r2SCAN-D4//ωB97X-D3(BJ) gives the vapor-phase conversion of GeH4 and CH3 into GeH3 and CH4 by an abstraction mechanism a heat of reaction ΔH at 298 K of -73.3 kJ mol⁻¹.
rev-vdW-DF2//PBE0-D3(BJ) gives the gas-phase reaction Al(C2H5)2Cl → Al(C2H5)Cl + C2H5 (remark: not checked against measurements) a ΔH_rxn at 298 K of 297.0 kJ mol⁻¹.
ωB97M-V//PBE0-D3(BJ) gives the gas-phase reaction GaCl2(OiPr) → GaCl2(OH) + propene (remark: not checked against measurements) a heat of reaction at 298 K (ΔH, negative if exothermic) of 60.8 kJ mol⁻¹, a ΔG_r at 298 K and 1 bar of 8 kJ mol⁻¹, a ΔG_r at 500 K and 1 bar of -30 kJ mol⁻¹ and a ΔG_r at 700 K and 1 bar of -68 kJ mol⁻¹.
CCSD(T)//PBE0-D3(BJ) gives the gas-phase reaction Nb(CH3)3Cl2 → Nb(CH3)2Cl2 + CH3 (remark: not checked against measurements) a ΔH_rxn at 298 K of 196.8 kJ mol⁻¹.
r2SCAN-D4//ωB97X-D3(BJ) gives the gas-phase protolysis SiBr4 + CH3OH → SiBr3OCH3 + HBr a heat of reaction ΔH at 298 K of -36.4 kJ mol⁻¹.
r2SCAN-D4//PBE0-D3(BJ) predicts that the gas-phase reaction Te(SiMe3)2 + HF → Te(SiMe3)F + SiHMe3 (remark: not checked against measurements) has a heat of reaction at 298 K (ΔH, negative if exothermic) of 117.6 kJ mol⁻¹.
ωB97M(2)//PBE0-D3(BJ) predicts that the gas-phase reaction Sn(OEt)4 + H2S → Sn(OEt)3(SH) + EtOH (remark: not checked against measurements) has a heat of reaction at 298 K (ΔH, negative if exothermic) of -31.7 kJ mol⁻¹.
PBE0-D3(BJ)//ωB97X-D3(BJ) gives the vapor-phase conversion of ReCl5 and SiH3 into ReCl4 and SiH3Cl by an abstraction mechanism (remark: the same calculation in ωB97M-V missed its lab check on transition metals' reaction enthalpies; strong spin-orbit coupling is left out) a heat of reaction ΔH at 298 K of -182.0 kJ mol⁻¹.
ωB97M-V//ωB97X-D3(BJ) predicts that the gas-phase ligand exchange Ga(CH3)3 + Al(CH3)2Cl → Ga(CH3)2Cl + Al(CH3)3 (remark: not checked against measurements) has a heat of reaction ΔH at 298 K of 22.5 kJ mol⁻¹, a reaction Gibbs free energy (T = 100 °C, p = 1 bar) of 23.5 kJ mol⁻¹, a reaction Gibbs free energy (T = 200 °C, p = 1 bar) of 23.7 kJ mol⁻¹, a reaction Gibbs free energy (T = 300 °C, p = 1 bar) of 23.9 kJ mol⁻¹ and a reaction Gibbs free energy (T = 400 °C, p = 1 bar) of 24.0 kJ mol⁻¹.
r2SCAN-D4//PBE0-D3(BJ) predicts that the gas-phase reaction ZnMe2 + HF → ZnMeF + CH4 (remark: not checked against measurements) has a heat of reaction at 298 K (ΔH, negative if exothermic) of -109.1 kJ mol⁻¹.
ωB97M(2)//PBE0-D3(BJ) gives the gas-phase reaction SiEt(OMe)3 → SiH(OMe)3 + C2H4 (remark: not checked against measurements) a heat of reaction at 298 K (ΔH, negative if exothermic) of 136.7 kJ mol⁻¹.
ωB97M(2)//PBE0-D3(BJ) predicts that the gas-phase reaction RuH2(PF3)4 → Ru(PF3)4 + H2 (remark: not checked against measurements) has a heat of reaction at 298 K (ΔH, negative if exothermic) of 164.1 kJ mol⁻¹.
r2SCAN-D4//PBE0-D3(BJ) predicts that the gas-phase reaction SnF4 + H2O → SnF3(OH) + HF (remark: not checked against measurements) has a heat of reaction at 298 K (ΔH, negative if exothermic) of 19.0 kJ mol⁻¹.
ωB97M-V//ωB97X-D3(BJ) predicts that the gas-phase formation of Nb(HCOO)I4 and HI from NbI5 and HCOOH by protonolysis (remark: this method missed its lab check on transition metals' reaction enthalpies) has a heat of reaction ΔH at 298 K of -17.4 kJ mol⁻¹, a reaction Gibbs free energy (T = 100 °C, p = 1 bar) of -10.1 kJ mol⁻¹, a reaction Gibbs free energy (T = 200 °C, p = 1 bar) of -8.6 kJ mol⁻¹, a reaction Gibbs free energy (T = 300 °C, p = 1 bar) of -7.3 kJ mol⁻¹ and a reaction Gibbs free energy (T = 400 °C, p = 1 bar) of -6.3 kJ mol⁻¹.
r2SCAN-D4//ωB97X-D3(BJ) gives the oxidative-addition channel of the gas-phase Ir(acac)(CO)2 + HI reaction leading to IrH(acac)I(CO)2 (acac: acetylacetonate) (remark: the same calculation in ωB97M-V missed its lab check on transition metals' reaction enthalpies; the path may end in a higher isomer of the product) a heat of reaction ΔH at 298 K of -77.9 kJ mol⁻¹.
r2SCAN-D4//PBE0-D3(BJ) predicts that the gas-phase reaction Te(OMe)2 + NH3 → Te(NH2)(OMe) + MeOH (remark: not checked against measurements) has a heat of reaction at 298 K (ΔH, negative if exothermic) of 8.6 kJ mol⁻¹.